Computed values

Task: estimate the hybrid DFT (HSE06) result for monoclinic (P21/c) HfO2 with Ba on 6.25% of the cation sites and Ta on 12.5% of the cation sites (stress-free, one quasi-random Hf26Ta4Ba2O64 cell) (remark: not checked against measurements).
Answer: mean optical permittivity 4.30

Q: What does harmonic transition-state theory on r²SCAN+rVV10//rev-vdW-DF2 give for the reaction AlH3(N(CH3)3)* → AlH2(N(CH3)3)* + H* on Ru(0001) precovered with 1.3 hfac per nm² (1.59 nm² cell, hfac: hexafluoroacetylacetonate) (remark: the same calculation in rev-vdW-DF2 missed its lab check on clean surfaces' barriers; it may split as it lands; may be too fast, as any rise to the separated fragments isn't counted)?
A: The log10 of the forward rate constant in s⁻¹ (200 °C) is 12.7, the log10 of the forward rate constant in s⁻¹ (300 °C) is 12.9 and the log10 of the forward rate constant in s⁻¹ (400 °C) is 13.0.

Q: What does ωB97M-V/C-PCM//B3LYP-D4 give for HF-induced splitting of HfF3-OHf(OH)3 (HfO2 model cluster) at its Hf–O bond under aqueous conditions (3 addl. explicit H2O, 1 M etchant, alt. path (not lowest found), ligand association at the metal first) (remark: this method missed its lab check; the metal has fewer neighbors than in many solids, so may react far more easily than its film; the metal may hold too few waters; ωB97M-V's barriers on metals are below measured ones; forms with a further bridge, which can be much lower, were left out)?
A: The Gibbs energy barrier at 25 °C (largest rise from the reactants or any minimum reached first) is 73.0 kJ/mol.

Task: estimate the r²SCAN+rVV10 result for 1T-PtS2 monolayer, free-standing, with adjacent upper-face and lower-face S vacancies at minimum separation and one Ca atom (as adsorbed, periodic sheet model with 46 atoms).
Answer: highest filled level relative to the vacuum (on the atom's side) -5.19 eV and lowest empty level relative to the vacuum (on the atom's side) -4.52 eV

Task: estimate the PBEsol (partly with r²SCAN force constants) + T-matrix result for interstitial Zn in C in Fd-3m (neutral) (remark: not checked against measurements; from a small supercell, whose images affect the defect strongly).
Answer: lowest resonant phonon-scattering frequency (sharp or broad, from the scattering phase shifts) 6.8 THz

Q: What does PBEsol ΔSCF on r²SCAN+rVV10 geometries give for a surface Ta atom (bonded to 3 N, and to F and Mo of the adsorbate; 0.1 Å above the adsorbate-free surface's top heavy atom) beside reacted MoF6 (split into F4Mo (on Ta) and 2 × F (on Ta)) on bare θ-TaN(0001), ending in Ta (θ = 1.12 nm⁻²) (remark: its lab check passed, but had no case like this; the surface is metastable, as it has a lower form; its calibration, in a metal, may not carry over; other products may be lower)?
A: The core-level Ta 4f7/2 binding energy (from the Fermi level, calibrated to one measured line) is 22.86 eV.

Task: estimate the optB88-vdW//rev-vdW-DF2 result for the reaction Si3H8* → SiH3SiHSiH3* + H* on Ni-terminated δ-Ni2Si(100) (axes b < a < c) precovered with 5.7 CO per nm² (simulation cell of 1.05 nm² in the surface plane) (remark: the same calculation in rev-vdW-DF2 missed its lab check on clean surfaces' barriers; the layer rearranges into a higher form than its reference, and a lower one may exist; an adsorbate has partly split).
Answer: reverse activation barrier from the separately adsorbed products 0.81 eV

Task: estimate the ωB97M-V/C-PCM//B3LYP-D4 result for the aqueous cleavage of the Si-Si bond of SiF3-SiH2OH (a cluster model of silicon) by F⁻ (3 further explicit waters, etchant at 1 mol/L, associative path) (remark: this method missed its lab check).
Answer: Gibbs energy of the product complex relative to the separated reactants (25 °C) -168.2 kJ/mol

Q: What does rev-vdW-DF2 give for adsorbed SiH2I2 on the silicon-terminated (10-12) surface of NbSi2 already bearing 7.8 CH3 per square nanometer (simulation cell of 1.53 nm² in the surface plane) (remark: the surface itself rearranges; an adsorbed state may be short-lived; it may split as it lands; may include a further rebuilding of the surface)?
A: The longest I-Si bond length within the adsorbate is 2.46 Å and the Si-H bond length within the adsorbate is 1.49 Å.

Q: What does r²SCAN on HSE06 geometries give for the Sn_Hf–Si_Hf complex in monoclinic HfO2 in P2_1/c (charge -1, spin 1/2, about C1 symmetry, nucleus: O with 3 Hf at 2.14 to 2.27 Å and 1 Sn at 2.33 Å, 2.33 Å from the atom with the most spin) (remark: this charge is never the stable one)?
A: The quadrupole coupling eQVzz/h of ¹⁷O is 1.12 MHz and the net spin on the atom (in its Voronoi cell) is 0.101 electrons.

Q: What does r²SCAN-D4/SMD//B3LYP-D4 give for the H3PO4-induced splitting of the Si–N bond in a water-solvated silicon nitride cluster (Si(NH2)3-NH2) (no extra explicit waters, [etchant] = 1 mol/L, by an associative mechanism) (remark: this method missed its lab check)?
A: The Gibbs energy of the reactant complex relative to the separated reactants (25 °C) is -43.9 kJ/mol, the Gibbs energy of the first transition state relative to the separated reactants (Si-O forms and H transfer, 25 °C) is -20.5 kJ/mol, the Gibbs energy of the intermediate relative to the separated reactants (adduct, 25 °C) is -104.4 kJ/mol, the Gibbs energy of the second transition state relative to the separated reactants (Si-N breaks, 25 °C) is -67.0 kJ/mol and the Gibbs energy of the product complex relative to the separated reactants (25 °C) is -120.7 kJ/mol.

Q: What does DFT (r2SCAN) give for C on S's site next to Se on S's site in 2H-MoS2 in P63/mmc (2H polytype, at the measured lattice, charge 0, atom: C with 3 Mo at 2.01 to 2.02 Å, part of the defect)?
A: The Bader charge of C (ground state) is -0.88 e.